Simulation summary

1. AlIn2P3 (P3m1): PBE0 calculated energy band gap 2.51 eV
2. SnGe2N4 (R3m), +1.6% biaxial strain parallel to (0001): rev-vdW-DF2 calculated energy band gap 0.52 eV
3. SnGeO4 (Cmmm), ε_[100] = +4.5%, uniaxial: LAK calculated energy band gap 1.77 eV
4. smithsonite (zinc carbonate): LDA calculated energy band gap 3.67 eV
5. ZrSiC2 (P3m1), +2% biaxial strain parallel to (0001): HSE06 calculated energy band gap 1.53 eV
6. BAl3N2P2 (Pm): GW (G₀W₀@PBE) calculated energy band gap 1.49 eV
7. Zr3Si3N8 (Pm): HSE06 calculated energy band gap 3.00 eV
8. Pb2SrBaO6 (P4/mmm): HSE06 calculated energy band gap 0.00 eV